Computed values

RuCoGeSi (space group Pmn21) by SevenNet-0 (machine-learned potential) (remark: without LO-TO splitting) -> highest optical phonon frequency at Γ 340 cm-1
hcp Ru, (10-10) in-plane biaxial strain of +1.5% by EAM (force field) (remark: without LO-TO splitting) -> highest optical phonon frequency at Γ 344 cm-1
Ta3Mo (space group P4/mmm), (001) in-plane biaxial strain of -2.25% by EAM (force field) (remark: without LO-TO splitting) -> highest optical phonon frequency at Γ 206 cm-1
InAl5PAs5 (space group Cm) by GFN1-xTB (tight binding) (remark: without LO-TO splitting) -> highest optical phonon frequency at Γ 411 cm-1
In2GaPAs2 (space group P3m1), uniaxial [0001] strain of +3%, laterally clamped by DFT (PBEsol) (remark: without LO-TO splitting) -> highest optical phonon frequency at Γ 298 cm-1
rock-salt ZrC by MACE-MPA-0 (machine-learned potential) (remark: without LO-TO splitting) -> highest optical phonon frequency at Γ 359 cm-1; vs expt.: zone-centre TO phonon = 13 THz (zone-centre optical mode, TO and LO not distinguished)
ordered CdSe0.2Te0.8 (space group R3m) by bond-order (force field) (remark: without LO-TO splitting) -> highest optical phonon frequency at Γ 208 cm-1
HfCrNbN3 (space group I4mm) by PET-OMat-S (machine-learned potential) (remark: without LO-TO splitting) -> highest optical phonon frequency at Γ 690 cm-1